Calculated properties

With r2SCAN shifted to the HSE06 gap, we obtain for PbAl2S4 (Cccm) an E_onset (direct absorption, α = 1/μm) of 3.76 eV, a calculated absorption threshold measured from the band-gap energy of 0.27 eV, an E_onset (direct absorption, α = 10/μm) of 3.93 eV, an α_dir(589 nm) of 0.00 per μm and an ideal solar cell efficiency for a 0.5 μm thick absorber with direct absorption only of 0.5 %.
Calculations on C17H11NdO11 (P-1) with r2SCAN+rVV10 shifted to the HSE06 gap (remark: 4f levels left out) yield an E_onset (direct absorption, α = 1/μm) of 4.12 eV, a calculated absorption threshold measured from the band-gap energy of 0.08 eV, an E_onset (direct absorption, α = 10/μm) of 4.25 eV, an α_dir(589 nm) of 0.00 per μm and an ideal solar cell efficiency for a 0.5 μm thick absorber with direct absorption only of 0.0 %.
Calculations on RaPb2(CO3)2F2 (R-3m) with r2SCAN+rVV10 shifted to the HSE06 gap yield an E_onset (direct absorption, α = 1/μm) of 5.42 eV, a calculated absorption threshold measured from the band-gap energy of 0.02 eV, an E_onset (direct absorption, α = 10/μm) of 5.42 eV, an α_dir(589 nm) of 0.00 per μm and an ideal solar cell efficiency for a 0.5 μm thick absorber with direct absorption only of 0.0 %.
With r2SCAN+U+rVV10 shifted to the HSE06 gap, we obtain for (NH4)2CrCl5·H2O (Pnma) an E_onset (direct absorption, α = 1/μm) of 4.31 eV, a calculated absorption threshold measured from the band-gap energy of 0.21 eV, an E_onset (direct absorption, α = 10/μm) of 4.87 eV, an α_dir(589 nm) of 0.00 per μm and an ideal solar cell efficiency for a 0.5 μm thick absorber with direct absorption only of 0.0 %.
With r2SCAN shifted to the HSE06 gap, we obtain for Na9LaSi4S12 (C2) an E_onset (direct absorption, α = 1/μm) of 3.80 eV, a calculated absorption threshold measured from the band-gap energy of 0.31 eV, an E_onset (direct absorption, α = 10/μm) of 4.58 eV, an α_dir(589 nm) of 0.00 per μm and an ideal solar cell efficiency for a 0.5 μm thick absorber with direct absorption only of 0.5 %.
Calculations on Tl3Ca2Cl7 (Cmmm) with r2SCAN+rVV10 shifted to the HSE06 gap yield an E_onset (direct absorption, α = 1/μm) of 4.44 eV, a calculated absorption threshold measured from the band-gap energy of 0.17 eV, an E_onset (direct absorption, α = 10/μm) of 5.11 eV, an α_dir(589 nm) of 0.00 per μm and an ideal solar cell efficiency for a 0.5 μm thick absorber with direct absorption only of 0.0 %.
Calculations on TlGdW2O8 (C2/c) with r2SCAN shifted to the HSE06 gap yield an E_onset (direct absorption, α = 1/μm) of 4.53 eV, a calculated absorption threshold measured from the band-gap energy of 0.19 eV, an E_onset (direct absorption, α = 10/μm) of 4.74 eV, an α_dir(589 nm) of 0.00 per μm and an ideal solar cell efficiency for a 0.5 μm thick absorber with direct absorption only of 0.0 %.
With r2SCAN shifted to the HSE06 gap, we obtain for In2WO6 (P42/mnm) an E_onset (direct absorption, α = 1/μm) of 3.80 eV, a calculated absorption threshold measured from the band-gap energy of 0.73 eV, an E_onset (direct absorption, α = 10/μm) of 4.33 eV, an α_dir(589 nm) of 0.00 per μm and an ideal solar cell efficiency for a 0.5 μm thick absorber with direct absorption only of 0.4 %.
With r2SCAN+rVV10 shifted to the HSE06 gap, we obtain for RaSr2S3 (P-3m1) an E_onset (direct absorption, α = 1/μm) of 3.59 eV, a calculated absorption threshold measured from the band-gap energy of 0.34 eV, an E_onset (direct absorption, α = 10/μm) of 3.82 eV, an α_dir(589 nm) of 0.00 per μm and an ideal solar cell efficiency for a 0.5 μm thick absorber with direct absorption only of 0.8 %.
Calculations on CsRu(NH3)6(ClO4)2Cl2 (R-3) with r2SCAN+rVV10 shifted to the HSE06 gap yield an E_onset (direct absorption, α = 1/μm) of 4.55 eV, a calculated absorption threshold measured from the band-gap energy of 1.78 eV, an E_onset (direct absorption, α = 10/μm) of 7.97 eV, an α_dir(589 nm) of 0.00 per μm and an ideal solar cell efficiency for a 0.5 μm thick absorber with direct absorption only of 0.1 %.
With r2SCAN+U+rVV10 shifted to the HSE06 gap, we obtain for KCaFeBr5 (C2/c) an E_onset (direct absorption, α = 1/μm) of 3.93 eV, a calculated absorption threshold measured from the band-gap energy of 0.29 eV, an E_onset (direct absorption, α = 10/μm) of 5.86 eV, an α_dir(589 nm) of 0.00 per μm and an ideal solar cell efficiency for a 0.5 μm thick absorber with direct absorption only of 0.1 %.
Calculations on iron cordierite Fe2Al4Si5O18 with r2SCAN+U shifted to the HSE06 gap yield an E_onset (direct absorption, α = 1/μm) of 5.68 eV, a calculated absorption threshold measured from the band-gap energy of 1.52 eV, an E_onset (direct absorption, α = 10/μm) of 7.51 eV, an α_dir(589 nm) of 0.00 per μm and an ideal solar cell efficiency for a 0.5 μm thick absorber with direct absorption only of 0.0 %.
With r2SCAN+U shifted to the HSE06 gap, we obtain for Na5Cr3F14 (P21/c) an E_onset (direct absorption, α = 1/μm) of 6.57 eV, a calculated absorption threshold measured from the band-gap energy of 1.46 eV, an E_onset (direct absorption, α = 10/μm) of 7.90 eV, an α_dir(589 nm) of 0.00 per μm and an ideal solar cell efficiency for a 0.5 μm thick absorber with direct absorption only of 0.0 %.
With r2SCAN+rVV10 shifted to the HSE06 gap, we obtain for Cs4RbCl5 (I4/mmm) an E_onset (direct absorption, α = 1/μm) of 6.29 eV, a calculated absorption threshold measured from the band-gap energy of 0.08 eV, an E_onset (direct absorption, α = 10/μm) of 6.76 eV, an α_dir(589 nm) of 0.00 per μm and an ideal solar cell efficiency for a 0.5 μm thick absorber with direct absorption only of 0.0 %.
With r2SCAN+rVV10 shifted to the HSE06 gap, we obtain for Pt(NH3)2Cl2 (P-1) an E_onset (direct absorption, α = 1/μm) of 4.58 eV, a calculated absorption threshold measured from the band-gap energy of 1.41 eV, an E_onset (direct absorption, α = 10/μm) of 5.08 eV, an α_dir(589 nm) of 0.00 per μm and an ideal solar cell efficiency for a 0.5 μm thick absorber with direct absorption only of 0.2 %.
Calculations on CsLiSrBr4 (P21/m) with r2SCAN+rVV10 shifted to the HSE06 gap yield an E_onset (direct absorption, α = 1/μm) of 5.67 eV, a calculated absorption threshold measured from the band-gap energy of 0.23 eV, an E_onset (direct absorption, α = 10/μm) of 6.45 eV, an α_dir(589 nm) of 0.00 per μm and an ideal solar cell efficiency for a 0.5 μm thick absorber with direct absorption only of 0.0 %.
With r2SCAN shifted to the HSE06 gap + spin-orbit coupling, we obtain for RbBi2Br7 (P-1) an E_onset (direct absorption, α = 1/μm) of 2.94 eV, a calculated absorption threshold measured from the band-gap energy of 0.03 eV, an E_onset (direct absorption, α = 10/μm) of 2.95 eV, an α_dir(589 nm) of 0.00 per μm and an ideal solar cell efficiency for a 0.5 μm thick absorber with direct absorption only of 5.3 %.
With r2SCAN shifted to the HSE06 gap, we obtain for Na2LaTcN4 (Pmn21) an E_onset (direct absorption, α = 1/μm) of 3.09 eV, a calculated absorption threshold measured from the band-gap energy of 0.05 eV, an E_onset (direct absorption, α = 10/μm) of 3.17 eV, an α_dir(589 nm) of 0.00 per μm and an ideal solar cell efficiency for a 0.5 μm thick absorber with direct absorption only of 3.5 %.
With r2SCAN+rVV10 shifted to the HSE06 gap, we obtain for C23H27BrO4 (P1) an E_onset (direct absorption, α = 1/μm) of 3.76 eV, a calculated absorption threshold measured from the band-gap energy of 0.01 eV, an E_onset (direct absorption, α = 10/μm) of 4.83 eV, an α_dir(589 nm) of 0.00 per μm and an ideal solar cell efficiency for a 0.5 μm thick absorber with direct absorption only of 0.3 %.
Calculations on RePCl9 (P-1) with r2SCAN+rVV10 shifted to the HSE06 gap yield an E_onset (direct absorption, α = 1/μm) of 2.92 eV, a calculated absorption threshold measured from the band-gap energy of 0.15 eV, an E_onset (direct absorption, α = 10/μm) of 4.36 eV, an α_dir(589 nm) of 0.00 per μm and an ideal solar cell efficiency for a 0.5 μm thick absorber with direct absorption only of 5.1 %.
With r2SCAN+U shifted to the HSE06 gap, we obtain for K3Sr2UO6 (C2/m) an E_onset (direct absorption, α = 1/μm) of 4.20 eV, a calculated absorption threshold measured from the band-gap energy of 0.24 eV, an E_onset (direct absorption, α = 10/μm) of 5.80 eV, an α_dir(589 nm) of 0.00 per μm and an ideal solar cell efficiency for a 0.5 μm thick absorber with direct absorption only of 0.0 %.
Calculations on CuGaBrCl3 (P1) with r2SCAN+rVV10 shifted to the HSE06 gap yield an E_onset (direct absorption, α = 1/μm) of 3.83 eV, a calculated absorption threshold measured from the band-gap energy of 0.10 eV, an E_onset (direct absorption, α = 10/μm) of 4.49 eV, an α_dir(589 nm) of 0.00 per μm and an ideal solar cell efficiency for a 0.5 μm thick absorber with direct absorption only of 0.3 %.
With r2SCAN+U shifted to the HSE06 gap, we obtain for LiMnCr2F8 (Cmm2) an E_onset (direct absorption, α = 1/μm) of 2.91 eV, a calculated absorption threshold measured from the band-gap energy of 0.04 eV, an E_onset (direct absorption, α = 10/μm) of 2.94 eV, an α_dir(589 nm) of 0.00 per μm and an ideal solar cell efficiency for a 0.5 μm thick absorber with direct absorption only of 3.3 %.
Calculations on Cs2HgS2 (Pbam) with r2SCAN+rVV10 shifted to the HSE06 gap yield an E_onset (direct absorption, α = 1/μm) of 3.66 eV, a calculated absorption threshold measured from the band-gap energy of 0.37 eV, an E_onset (direct absorption, α = 10/μm) of 3.91 eV, an α_dir(589 nm) of 0.00 per μm and an ideal solar cell efficiency for a 0.5 μm thick absorber with direct absorption only of 0.8 %.
With r2SCAN+U shifted to the HSE06 gap, we obtain for MnTaO4 (P-1) an E_onset (direct absorption, α = 1/μm) of 2.99 eV, a calculated absorption threshold measured from the band-gap energy of 0.24 eV, an E_onset (direct absorption, α = 10/μm) of 4.09 eV, an α_dir(589 nm) of 0.00 per μm and an ideal solar cell efficiency for a 0.5 μm thick absorber with direct absorption only of 5.0 %.
With r2SCAN shifted to the HSE06 gap, we obtain for K2Li2PuO4 (C2/m) an E_onset (direct absorption, α = 1/μm) of 3.68 eV, a calculated absorption threshold measured from the band-gap energy of 0.24 eV, an E_onset (direct absorption, α = 10/μm) of 5.00 eV, an α_dir(589 nm) of 0.00 per μm and an ideal solar cell efficiency for a 0.5 μm thick absorber with direct absorption only of 0.4 %.
Calculations on H2SeO4 (P212121) with r2SCAN+rVV10 shifted to the HSE06 gap yield an E_onset (direct absorption, α = 1/μm) of 6.27 eV, a calculated absorption threshold measured from the band-gap energy of 0.54 eV, an E_onset (direct absorption, α = 10/μm) of 6.68 eV, an α_dir(589 nm) of 0.00 per μm and an ideal solar cell efficiency for a 0.5 μm thick absorber with direct absorption only of 0.0 %.
With r2SCAN+rVV10 shifted to the HSE06 gap, we obtain for KH3Se2O6 (Pbcn) an E_onset (direct absorption, α = 1/μm) of 6.13 eV, a calculated absorption threshold measured from the band-gap energy of 0.05 eV, an E_onset (direct absorption, α = 10/μm) of 6.30 eV, an α_dir(589 nm) of 0.00 per μm and an ideal solar cell efficiency for a 0.5 μm thick absorber with direct absorption only of 0.0 %.
With r2SCAN+U shifted to the HSE06 gap, we obtain for Mn2InO5 (Pbam) an E_onset (direct absorption, α = 1/μm) of 3.45 eV, a calculated absorption threshold measured from the band-gap energy of 0.62 eV, an E_onset (direct absorption, α = 10/μm) of 3.92 eV, an α_dir(589 nm) of 0.00 per μm and an ideal solar cell efficiency for a 0.5 μm thick absorber with direct absorption only of 2.2 %.
Calculations on KSr2RuO5 (Immm) with r2SCAN shifted to the HSE06 gap yield an E_onset (direct absorption, α = 1/μm) of 2.86 eV, a calculated absorption threshold measured from the band-gap energy of 0.19 eV, an E_onset (direct absorption, α = 10/μm) of 2.92 eV, an α_dir(589 nm) of 0.00 per μm and an ideal solar cell efficiency for a 0.5 μm thick absorber with direct absorption only of 5.8 %.
Calculations on Al2(HPO3)3·4H2O (P21) with r2SCAN shifted to the HSE06 gap yield an E_onset (direct absorption, α = 1/μm) of 8.25 eV, a calculated absorption threshold measured from the band-gap energy of 0.44 eV, an E_onset (direct absorption, α = 10/μm) of 8.78 eV, an α_dir(589 nm) of 0.00 per μm and an ideal solar cell efficiency for a 0.5 μm thick absorber with direct absorption only of 0.0 %.
Calculations on BaSrNp2O6 (Cmmm) with r2SCAN shifted to the HSE06 gap yield an E_onset (direct absorption, α = 1/μm) of 3.48 eV, a calculated absorption threshold measured from the band-gap energy of 0.52 eV, an E_onset (direct absorption, α = 10/μm) of 3.90 eV, an α_dir(589 nm) of 0.00 per μm and an ideal solar cell efficiency for a 0.5 μm thick absorber with direct absorption only of 1.1 %.